Simulation summary

We ran r2SCAN meta-GGA on tetragonal BaTiO3 (barium titanate) in P4mm (tetragonal perovskite structure, in tension along [111], other stresses relaxed) (remark: in r2SCAN the structure is unstable, or nearly so, even before it's strained) and found that its separation of the titanium–oxygen neighbours most extended by the load at 7.5% applied tensile strain is 2.321 Å and its separation of the titanium–oxygen neighbours most extended by the load at 8.1% applied tensile strain is 2.340 Å.